Simulation summary

B27 iron monoboride, (001) in-plane biaxial strain of -2.25%, no out-of-plane cell relaxation
functional: GGA-PBE
mean nearest-neighbour distance: 1.936 angstrom
min. Fe–1NN distance: 2.104 angstrom
longest Fe bond length in the first coordination shell: 2.147 angstrom

NiAuSn6Bi2 [#5], (010) in-plane biaxial strain of -2.25%, no out-of-plane cell relaxation
functional: GGA-PBEsol
mean nearest-neighbour distance: 2.707 angstrom
min. Ni–1NN distance: 2.633 angstrom
longest Ni bond length in the first coordination shell: 2.746 angstrom

Sr2CaGa3Sn3H3 [#146], cell parameters taken from Sr2CaGa3Ge3H3
functional: GGA-PBEsol
remark: doubtful
mean nearest-neighbour distance: 2.090 angstrom

WMoAl10 [#149], [11-20], [1-100] shear strain component = +3.38%
functional: GGA-PBEsol
mean nearest-neighbour distance: 2.733 angstrom
min. Al–1NN distance: 2.725 angstrom
longest Al bond length in the first coordination shell: 2.913 angstrom

beta-lithium phosphate, +2.4% strain along [001], no Poisson relaxation
functional: GGA-PBE
mean nearest-neighbour distance: 1.714 angstrom
min. Li–1NN distance: 1.955 angstrom
longest Li bond length in the first coordination shell: 2.052 angstrom

Ti2NbCN2 [Imm2], on the lattice of Ti2HfCN2
functional: GGA-PBEsol
mean nearest-neighbour distance: 2.138 angstrom
average nearest-neighbor distance at the 6-coordinate Nb site: 2.197 angstrom

RuCo2Ni3Si3 [Amm2], on the lattice of RuPd2Ni3Si3
functional: GGA-PBEsol
mean nearest-neighbour distance: 2.309 angstrom
average nearest-neighbor distance at the 15-coordinate Co site: 2.768 angstrom

beta-tin selenide, (010) in-plane biaxial strain of +1.5%, no out-of-plane cell relaxation
functional: rev-vdW-DF2
mean nearest-neighbour distance: 2.732 angstrom
min. Sn–1NN distance: 2.732 angstrom
longest Sn bond length in the first coordination shell: 3.068 angstrom

B27 titanium monosilicide, (100) in-plane biaxial strain of +2.4%, no out-of-plane cell relaxation
functional: GGA-PBE
mean nearest-neighbour distance: 2.539 angstrom
min. Si–1NN distance: 2.457 angstrom
longest Si bond length in the first coordination shell: 2.799 angstrom

GaAlPSb [R3m], on the lattice of GaAlAsSb
functional: GGA-PBE
mean nearest-neighbour distance: 2.512 angstrom
average nearest-neighbor distance at the 4-coordinate P site: 2.525 angstrom

Hf2ZrO6 [#164], cell parameters taken from Hf2TiO6
functional: GGA-PBEsol
mean nearest-neighbour distance: 2.133 angstrom
average nearest-neighbor distance at the 8-coordinate Zr site: 2.153 angstrom

TiPtAl2 [#31], cell parameters taken from TiNiAl2
functional: GGA-PBEsol
mean nearest-neighbour distance: 2.601 angstrom
average nearest-neighbor distance at the 12-coordinate Pt site: 2.700 angstrom